DFT results

rubidium silver selenide (RbAgSe2) (space group P4/mbm, no. 127) / HSE06 / calculated band gap: 1.1 eV